Calculations on Bi4CrWO12 in C2 with r2SCAN+U yield a first-step weight loss due to O2 release of 0.4 %.

Calculations on K6Ir2O9 in Cm with r2SCAN yield a first-step weight loss due to O2 release of 2.1 %.

Calculations on Na2CoTeO6 in R3 with r2SCAN+U yield a first-step weight loss due to O2 release of 3.2 %.

Calculations on Sr6MgFe2WO14 in P4/n with r2SCAN+U yield a first-step weight loss due to O2 release of 1.5 %.

Calculations on Hg4Ti6Ta4O25 in C2 with r2SCAN+U yield a first-step weight loss due to O2 release of 2.2 %.

With r2SCAN+U, we obtain for La3WO7 in P21/m a first-step weight loss due to O2 release of 2.2 %.

Calculations on PbTi2O6 in C2/m with r2SCAN+U yield a first-step weight loss due to O2 release of 2.7 %.

Calculations on Ba8Co5Ge7O28 in P1 with r2SCAN+U yield a first-step weight loss due to O2 release of 0.2 %.

With r2SCAN+U, we obtain for Ba2AgWO6 in I4/m a first-step weight loss due to O2 release of 1.6 %.

Calculations on CsTlW2O8 in P-3 with r2SCAN+U yield a first-step weight loss due to O2 release of 0.6 %.

With r2SCAN+U, we obtain for CoGeTeO6 in P4_2nm a first-step weight loss due to O2 release of 3.9 %.

With r2SCAN+U, we obtain for Sn4W4O17 in P1 a first-step weight loss due to O2 release of 1.3 %.

With r2SCAN, we obtain for TlY2Pa3O12 in P-3m1 a first-step weight loss due to O2 release of 1.3 %.

With r2SCAN+U, we obtain for Sr9Fe5WO21 in Cm a first-step weight loss due to O2 release of 1.5 %.

With r2SCAN+U, we obtain for BaLaCuTiO6 in P4/mmm a first-step weight loss due to O2 release of 1.7 %.

With r2SCAN, we obtain for Ba6La3Cu6Ta3O25 in Pmmm a first-step weight loss due to O2 release of 0.6 %.

Calculations on K2BiPaO6 in P4/mmm with r2SCAN yield a first-step weight loss due to O2 release of 2.6 %.

Calculations on W(AsO3)(AsO4) in C2 with r2SCAN+U yield a first-step weight loss due to O2 release of 3.6 %.

Calculations on Li4Bi2WO10 in Pc with r2SCAN+U yield a first-step weight loss due to O2 release of 2.0 %.

With r2SCAN+U, we obtain for Tl2Ti2O7 in Fd-3m a first-step weight loss due to O2 release of 1.4 %.

Calculations on K2NaRuO5 in P3_1 with r2SCAN yield a first-step weight loss due to O2 release of 2.8 %.

Calculations on Bi17W3O34 in P1 with r2SCAN+U yield a first-step weight loss due to O2 release of 5.5 %.

Calculations on NdCu3Ni4O12 in R-3 with r2SCAN yield a first-step weight loss due to O2 release of 2.5 %.

With r2SCAN, we obtain for NaAg3O4 in Pmmm a first-step weight loss due to O2 release of 7.8 %.